Simulation summary

crystal, symmetry, system, theory, remark, Fermi-contact hyperfine coupling a for silicon-29 [MHz], b(²⁹Si) (A∥ = a + 2b) [MHz]
diamond cubic Si, Fd-3m, "interstitial Ti, charge +1, spin 3/2, about Td symmetry, nucleus: Si with 4 Si at 2.35 to 2.42 Å and 1 Ti at 2.77 Å, 2.77 Å from the atom with the most spin, mean of 6 alike", hybrid DFT (HSE06), the isotropic part lacks core polarization, 0.62, -3.37